Within transition-state theory on PBEsol, a single Rh adatom on Pd(111) (remark: the same calculation in r2SCAN+rVV10 missed its lab check on barriers) is found to have a Γ_hop per path in the easiest direction at 25 °C of 4.8e+10 s⁻¹ and a Γ_hop per path in the easiest direction at 100 °C of 1.1e+11 s⁻¹.

Within DD-RSH-CAM, a platinum-on-gallium substitution (PtGa) in ordered Ga0.125Al0.875N in Cm (an ordered alloy) is found to have a nearest-neighbour Pt–N distance, charge state -3 of 2.08 Å and an off-centre displacement of the Pt atom at charge -3 of 0.59 Å.

An O atom (neighbours Ga at 1.89 Å (which has 5 O), Ga at 1.91 Å (5 O), In at 2.11 Å (5 O)) in amorphous ternary oxide containing indium and gallium in a mole ratio of 1 to 2 (defect-free, quenched sample 5, 1 eV broadening, energy scale calibrated to ZnO's measured peak) was studied in r2SCAN with half a core hole (remark: such values missed their lab check; a learned potential made the glass), where its O K-edge absorption onset at a cross section of 0.25 Mb equals 531.90 eV, its center of mass of the O K-edge XAS spectrum between 528 and 548 eV equals 539.15 eV, its 1st peak energy in O K-XANES (of 2 peaks) equals 534.8 eV and its O K-edge NEXAFS peak energy (2nd peak out of 2) equals 538.9 eV.

Within r2SCAN ΔSCF on r2SCAN+rVV10 geometries, a Cl atom (in Cl3Hf; bonded to Hf; Cl-Hf 2.35 Å) of reacted HfCl4 (split into Cl3Hf (on Hf and O) and Cl (on Hf)) on bare a-HfO2 (coverage 0.84 per nm²) (remark: not checked against measurements; one small patch, and a learned potential made the glass; other products may be lower) is found to have a Cl 2p3/2 BE shift (reference: Cl attached to Hf in HfCl4 vapor) of -2.38 eV, an initial-state contribution to the chlorine 2p3/2 chemical shift from chlorine bonded to hafnium in HfCl4 vapour of -1.37 eV and a final-state relaxation contribution to the Cl 2p3/2 chemical shift from chlorine bonded to hafnium in the free HfCl4 molecule of -1.01 eV.